Computed values

Q: What does r2SCAN+rVV10 give for FeAgCs2Br6 [P-3m1, #164]?
A: The ΔE_f is -1.23 eV/atom.